Computed values

We ran SOGGA on Hf2S (P63/mmc) (+1.5% shear strain between [0001] and [11-20]) and found that its density of states within about 0.2 eV of the Fermi level is 0.443 states/eV per atom, its energy relative to the unstrained cell is 1.421 meV/atom and its shear stress is 1.622 GPa.

When LaNiAl (C2/m) is calculated with r²SCAN+rVV10, the volume is 20.6 Å³/atom.

When Tl2HCl (P4/mmm) is calculated with PET-OMAD-S (machine-learned potential), the volume is 27.3 Å³/atom.

We ran Stillinger-Weber (force field) on Zn2Hg2STe3 (R3m) and found that its shear modulus (Hill average) is 18.14 GPa, its Young's modulus (Hill average) is 48.70 GPa, its elastic constant C11 is 74.44 GPa, its elastic constant C12 is 38.49 GPa, its elastic constant C13 is 38.18 GPa and its elastic constant C33 is 84.80 GPa.

When Sr4ZnCdSi4O2S12 (P-4) is calculated with PBEsol, the volume is 22.3 Å³/atom.

When Ba2IrAu (R3m) (+2.4% (0001) biaxial strain, out-of-plane dimension fixed) is calculated with LDA, the mean Fermi velocity is 2.086 10⁵ m/s, the energy relative to the unstrained cell is 15.54 meV/atom and the mean in-plane stress, positive in tension is 2.849 GPa.

When Ta6CrOsRu4 (Immm) is calculated with LDA, the density of states within about 0.4 eV of the Fermi level is 0.889 states/eV per atom.

When Rb2MnF4 (I4/mmm) is calculated with r2SCAN, the bulk modulus is 46 GPa.

When Sc4Sb3Se (Cmmm) is calculated with HSE06, the density of states within about 0.2 eV of the Fermi level is 0.238 states/eV per atom.

When NbIr2Co (Amm2) is calculated with PBEsol, the volume is 13.8 Å³/atom.

We ran PBEsol on MnFe4Co2Pt (I4/mmm) (same cell size and shape as MnFe4Co2Ni) and found that its magnetic moment is 2.08 μB/atom.

We ran r²SCAN0 on Rb3ReO4 (Imm2) (uniaxially strained by +1.2% along [001]) and found that its computed smallest direct gap is 4.202 eV and its median energy of the optical transitions is 10.10 eV.